At the RPBE//rev-vdW-DF2 level, the reaction SiH2OC(CH3)(CHC(CH3)(O))* → acac* + SiH2* on Ru(10-11) (acac: acetylacetonate) (remark: not checked against measurements) shows a reaction energy (each species adsorbed separately) of -0.62 eV.